Calculated properties

CuPt5W4 (P4/mmm) was studied in DFT (PBEsol), where its compression modulus equals 295 GPa.